At the r²SCAN level, interstitial Ru in Hf2AlN MAX phase (P63/mmc) (remark: with the framework broken) shows a binding energy of one added Ru atom of 0.10 eV.